Computed values

- Al1 La1 Zn1 (P4/nmm), substitutional indium impurity at the aluminum site, 1 in every 8 substituted: optB86b-vdW (remark: doubtful: it includes the strain energy of another functional's geometry) substitution energy 0.16 eV
- As4 S3 Sc8 (C2/m), substitutional titanium impurity at the scandium site (next to 2 As and 3 S), 1 in every 16 substituted: PET-MAD-S 1.6 (machine-learned potential) substitution energy 1.33 eV
- Au4 Ca3 (R-3), substitutional silver impurity at the gold site (site 1 of 3), 1 in every 16 substituted: HSE06 substitution energy 0.80 eV
- UO2F2, H substituting for F in a sheet, 1 in 14: PBEsol substitution energy 4.29 eV
- Cu2 Ge1 Hg1 Se2 Te2 (C2), substitutional arsenic impurity at the tellurium site, 1 in every 8 substituted: r2SCAN substitution energy 0.48 eV
- Ge2 Mn1 (I4/mcm), substitutional cobalt impurity at the manganese site, 1 in every 8 substituted: MACE-MPA-0 (machine-learned potential) substitution energy -0.21 eV
- Al1 Cr1 La3 S7 (P63), substitutional selenium impurity at the sulfur site (site 1 of 3), 1 in every 14 substituted: MACE-MPA-0 (machine-learned potential) substitution energy 0.51 eV
- Au1 B2 Zr2 (Cmmm), substitutional scandium impurity at the zirconium site, 1 in every 12 substituted: PBEsol substitution energy 0.26 eV
- L12 ScGa3 (Pm-3m), substitutional zinc impurity at the gallium site, 1 in every 24 substituted: HSE06 substitution energy -0.01 eV
- Co3 Si1 (Fm-3m), substitutional aluminum impurity at the silicon site, 1 in every 8 substituted: PBEsol substitution energy 0.14 eV
- chalcopyrite ZnSiAs2 (I-42d), B substituting for Zn, 1 in 8: r2SCAN substitution energy 2.50 eV
- Pt2 S8 Se2 Sn3 (P3m1), substitutional antimony impurity at the sulfur site (site 5 of 8), 1 in every 24 substituted: PET-MAD-S 1.6+D3(BJ) (machine-learned potential) substitution energy 0.46 eV
- S3 Ti1 V1 (P21/m), substitutional antimony impurity at the sulfur site (4-fold site), 1 in every 18 substituted: r2SCAN+SOC (remark: doubtful: it includes the strain energy of another functional's geometry) substitution energy 2.69 eV
- TiSn2O6 (P42/mnm), F substituting for O (site 2 of 2), 1 in 24: SevenNet-l3i5 (machine-learned potential) substitution energy -0.36 eV
- Al2 As3 In1 (Cc), substitutional gallium impurity at the indium site, 1 in every 8 substituted: r2SCAN substitution energy -0.06 eV
- α-Cu3V2O8 (P-1), Be substituting for Cu (5-fold site), 1 in 6: r2SCAN+D3(BJ)-ATM substitution energy -3.38 eV
- copper germanide (Cu3Ge) (P63/mmc), substitutional nickel impurity at the copper site, 1 in every 18 substituted: LDA (remark: doubtful: it includes the strain energy of another functional's geometry) substitution energy -0.38 eV
- Ag3SiTe4 (I-42m), Se substituting for Te, 1 in 16: HSE06 (remark: doubtful: it includes the strain energy of another functional's geometry) substitution energy -0.26 eV
- germanium disulfide (GeS2) (P42/nmc), substitutional selenium impurity at the sulfur site, 1 in every 16 substituted: rVV10 substitution energy 0.38 eV
- cubic rubidium cadmium fluoride, substitutional gallium impurity at the cadmium site, 1 in every 7 substituted: PBEsol substitution energy -0.41 eV
- beta-PbO (Pbcm), Ta substituting for Pb, 1 in 16: r2SCAN (remark: doubtful: it includes the strain energy of another functional's geometry) substitution energy -0.36 eV
- Ga6 In1 P7 (P1), substitutional zinc impurity at the gallium site (site 2 of 3), 1 in every 12 substituted: SevenNet-0 (machine-learned potential) substitution energy 0.45 eV
- Ge2 Hf3 (P4/mbm), substitutional antimony impurity at the hafnium site (4-fold site), 1 in every 18 substituted: SCAN+rVV10 (remark: doubtful: it includes the strain energy of another functional's geometry) substitution energy 2.24 eV
- stannite Cu2CdGeSe4 (I-42m), Sn substituting for Se, 1 in 16: MS-PBEl (remark: doubtful: it includes the strain energy of another functional's geometry) substitution energy 1.79 eV
- Bi2 In1 Sb3 Te9 (P3m1), substitutional germanium impurity at the bismuth site (site 1 of 2), 1 in every 6 substituted: r2SCAN+D3(BJ) substitution energy 0.84 eV
- Al2 Ba1 La1 O6 (Fm-3m), substitutional scandium impurity at the lanthanum site, 1 in every 4 substituted: SevenNet-l3i5 (machine-learned potential) substitution energy 1.84 eV
- Cd3 S2 Se4 Zn3 (Cm), substitutional aluminum impurity at the zinc site (site 2 of 3), 1 in every 9 substituted: LDA (remark: doubtful: it includes the strain energy of another functional's geometry) substitution energy 0.54 eV
- ZrAgZn2 (P4/mmm), Na substituting for Zr, 1 in 8: r2SCAN+SOC (remark: doubtful: it includes the strain energy of another functional's geometry) substitution energy 1.52 eV
- Si5 Sn1 (P3m1), substitutional aluminum impurity at the silicon site (site 1 of 10), 1 in every 30 substituted: PBEsol substitution energy 0.27 eV
- Ag1 S1 Se1 Y1 (P21), substitutional chlorine impurity at the selenium site, 1 in every 8 substituted: vdW-DF2 (remark: doubtful: it includes the strain energy of another functional's geometry) substitution energy -0.10 eV
- Ba1 Bi1 Cu1 Te3 (P-1), substitutional lead impurity at the bismuth site, 1 in every 6 substituted: r2SCAN (remark: doubtful) substitution energy -0.46 eV
- Cd3 Se5 Te1 Zn3 (P3m1), substitutional chlorine impurity at the selenium site (site 2 of 5), 1 in every 15 substituted: GAM substitution energy 0.08 eV